| formula | symmetry | experiment | theory | HSE06 independent-particle birefringence in the long-wavelength limit | independent-particle refractive index n(λ → ∞) from the HSE06 band structure |
|---|---|---|---|---|---|
| SrMnPF | P4/nmm | - | HSE06 with independent particles, at long wavelengths | 0.272 | 2.47 |
| epsilon-bismuth trioxide | Pccn | Bi2O3 (P21/c): refractive index 2.45 (at 589 nm) | HSE06 with independent particles, at long wavelengths | 0.108 | 2.18 |